First-principles data

Calculations on CoPtBe<sub>2</sub> (#225) with DFT (PBEsol) yield a formation energy of -0.61 eV per atom. Calculations on Pb<sub>2</sub>InS<sub>2</sub>I (#156) with r2SCAN+rVV10 yield a calculated band gap of 0.38 eV.